First-principles data

With r2SCAN, we obtain for AgKO2Zn (C2/m, no. 12) a ⟨d_NN⟩ (Ag site, 4-fold coordination) of 2.423 Å. With HSE06, we obtain for AgBr2FeI2 (C2, no. 5) a ⟨d_NN⟩ (Ag site, 4-fold coordination) of 2.796 Å. With r2SCAN, we obtain for AgAsSn (C2, no. 5) a ⟨d_NN⟩ (Ag site, 4-fold coordination) of 2.641 Å. With r2SCAN, we obtain for Ba2Ag2HfS5 (C2/m) a ⟨d_NN⟩ (Ag site, 4-fold coordination) of 2.664 Å.